Computed values

At the r²SCAN level, lithium niobate-type magnesium metatitanate shows a heat of formation of -3.2 eV/atom. Measurements on MgTiO3 (trigonal, R-3) find a formation enthalpy of -1572.6 kJ/mol (298 K).

According to r2SCAN+U+rVV10, NiLaB$_3$O$_7$ [Cmme] has a heat of formation of -2.8 eV/atom.

According to r²SCAN, Ge$_3$Si$_{13}$ [P1] has a heat of formation of 0.0 eV/atom.

According to r2SCAN+rVV10, chalcopyrite CaGeN$_2$ has a heat of formation of -0.9 eV/atom.